Computed values

Sc₂MgAu₂Zn₂Al (P-4m2)
functional: DFT (r2SCAN)
volume: 17.3 A^3/atom

CoSc₇I₁₂ (R-3)
functional: r²SCAN+rVV10
volume: 32.4 A^3/atom

LuYN2 (R-3m)
functional: DFT (r2SCAN)
volume: 14.0 A^3/atom

CaAgGa₃ (Cmcm)
functional: DFT (r2SCAN)
volume: 20.1 A^3/atom

Ta₆WRu₃ (P2₁/m)
functional: DFT (r2SCAN)
volume: 16.3 A^3/atom

Ta₄MoCr (P4/mmm)
functional: DFT (r2SCAN)
volume: 16.5 A^3/atom

GaSnO(BO₃) (Pnma)
functional: DFT (r2SCAN)
volume: 12.1 A^3/atom

Rh₂Ga₂Ge (P-3m1)
functional: DFT (r2SCAN)
volume: 15.5 A^3/atom